Simulation summary

HSE06 run on tetragonal lithium gallium hydride (I41/a) finished: calculated band gap = 4.76 eV